Simulation summary

the aqueous oxidation of the Al-As bond of AlCl2(H2O)-AsH2 (a cluster model of AlAs) by H2O2, 3 further explicit waters, etchant at 1 mol/L, multistep oxidation
functional: PBE0-D3(BJ)/SMD//B3LYP-D4
remark: this method missed its lab check; the change with temperature is unreliable; B3LYP-D4 and ωB97M-V disagree, so the saddle may be misplaced; the metal has fewer neighbors than in many solids, so may react far more easily than its film; the metal may hold too few waters; ωB97M-V's barriers on metals are below measured ones
common logarithm of the transition-state theory (TST) rate per bond per second in 1 molar etchant at 80 °C: 2.3

amorphous In-Ga oxide (In:Ga = 2:1), In atom (bonded to 6 O; 2.98 Å from the defect) at an O vacancy holding one H (charge +1; as H on metal; the missing O was bonded to 4 In; nearest metals In at 2.0 Å, In at 2.3 Å, In at 2.4 Å, In at 2.5 Å and In at 3.3 Å)
functional: LAK on r2SCAN geometries
remark: such values missed their lab check, which had only other elements; a learned potential made the glass; includes a lasting rearrangement of the glass
¹¹⁵In quadrupolar coupling constant C_Q: 189 MHz

a-InGaZnO (In:Ga:Zn = 3:2:1), O atom (bonded to 2 Ga and 1 Zn at 1.81 to 1.96 Å), defect-free, quenched sample 7
functional: r2SCAN with semicore states
remark: such values missed their lab check; a learned potential made the glass
C_Q(¹⁷O): 5.55 MHz

O interstitial defect near the Al$_{2}$O$_{3}$–GaN(0001) interface, 3.2 Å into the GaN from interface 1, the Ga face, (0001), of GaN against Al2O3, bonded to 4 Ga at charge +2, bonded to 2 Ga + 1 N at charge 0
functional: hybrid DFT (HSE06)
remark: one site in one model
total spin moment in charge state 0: 0.00 μB
d(O–N), shortest bond of the O atom, q = 0: 1.431 Å
IAO charge on the oxygen atom (q = 0): -0.50 e

gallium arsenide, N on the As site complexed with Si on the Ga site, in its lowest form at each charge
functional: hybrid DFT (HSE06)
remark: the pair may not be bound
(+1/-1) charge transition level above the VBM at -1.5% hydrostatic volume change: 1.185 eV
(+1/-1) charge transition level above the VBM at +1.5% hydrostatic volume change: 1.136 eV
thermodynamic transition level +1/-1 above the valence band edge for -2% biaxial strain on (001), in the most stable defect orientation: 1.057 eV
ε(+1/-1) − E$_{VBM}$ for the lowest-energy orientation under [110] uniaxial stress at -1% strain: 1.082 eV
ε(+1/-1) − E$_{VBM}$ for the lowest-energy orientation under [110] uniaxial stress at +1% strain: 1.076 eV

W cluster of 4 atoms on the hydroxylated α-Al$_{2}$O$_{3}$(0001) surface, with 15.3 bridging OH per nm², lowest form found, unreacted with the surface
functional: rev-vdW-DF2
remark: the same calculation in r2SCAN+rVV10 missed its lab check; may include a change of the surface itself; the intact adatom is only metastable; rests on an intact structure that is metastable against reacting with the surface
E$_{b}$ = [n E$_{adatom}$/slab − E$_{cluster}$/slab − (n − 1) E$_{slab}$]/n: 3.50 eV
energy required to detach a single atom from the cluster onto the bare surface as an isolated adatom: 4.88 eV

an isolated pair of neutral Re and Os atoms, lowest electronic state found, spin-unrestricted
functional: scalar-relativistic r2SCAN
net number of unpaired electrons at 1 Å: 3
net number of unpaired electrons at 1.1 Å: 3
net number of unpaired electrons at 1.2 Å: 3
net number of unpaired electrons at 1.3 Å: 3
net number of unpaired electrons at 1.4 Å: 3
net number of unpaired electrons at 1.5 Å: 3

amorphous In-Ga oxide (In:Ga = 1:5), O atom (bonded to 1 In and 2 Ga; 3.18 Å from the defect) at an O vacancy (charge 0; the missing O was bonded to 1 In and 2 Ga; nearest metals Ga at 1.4 Å, In at 2.0 Å, Ga at 2.7 Å, Ga at 2.9 Å and Ga at 3.3 Å)
functional: DFT (r2SCAN)
remark: such values missed their lab check; a learned potential made the glass
C_Q(¹⁷O): 6.03 MHz
asymmetry η$_{Q}$ of the quadrupole coupling tensor: 0.47